crystal, case, functional, vibrational frequency of O in the fixed host (lower of two modes across the path) [cm⁻¹], vibrational frequency of O in the fixed host (higher of two modes across the path) [cm⁻¹]
activated complex for oxygen diffusion into the (100) face of CoSi terminated by cobalt and silicon, "10.3 atoms of O per nm² adsorbed (8 per cell), weakest-bound atom between its most favourable site at most 2.15 Å below the surface and its most favourable site 2.15–4.3 Å below, the others remaining on the surface", rev-vdW-DF2, 470, 760